Calculated properties

Ba2AgIn2 (space group C2/m), (010) slab, 7.8 Å slab by r2SCAN (remark: doubtful: it includes the strain energy of another functional's geometry) => specific surface energy 0.58 J m⁻²
W3Ag2 (space group C2/m), (001) slab, 7.9 Å slab by r2SCAN (remark: doubtful: it includes the strain energy of another functional's geometry) => specific surface energy 2.44 J m⁻²
Ca2Ta2O7 (calcium pyrotantalate) (space group Fd-3m), P on the O site (next to 2 Ta), substituted fraction x = 1/28 by PBEsol => total spin moment m_s of the cell 1 Bohr magnetons, maximum atom-resolved spin moment 0.381 Bohr magnetons
BaGa3Al (space group I4mm), (100) slab, 6.8 Å slab by HSE06 (remark: doubtful) => vacuum work function 3.64 eV
La6MoO12 (space group R-3) by DD-r2SCANH => computed largest energy gap near the Fermi level 4.627 eV, computed gap between the highest occupied and lowest unoccupied levels 4.627 eV
Ta2RuCo5 (space group Cmmm), Ag on the Ru site, substituted fraction x = 1/4 by r2SCAN => a 7.349 Å, cell length b 7.290 Å, c 3.665 Å, mean dopant-site bond length (CN = 12) 2.640 Å, change in cell volume per atom 0.636 %
Cd2SPo (space group I-42d), (110) surface, 8.9 Å film by r2SCAN => EA 4.08 eV
LaRhNiSi2 (space group I-4m2) by MACE-MPA-0 (machine-learned potential) => stiffness matrix element C44 69.11 GPa, Poisson's ratio ν_H in the Hill approximation 0.291, polycrystalline P-wave velocity 5.099 km s⁻¹, speed of sound (shear waves, polycrystal) 2.768 km s⁻¹, elastic-constant Debye temperature T_D 356.5 K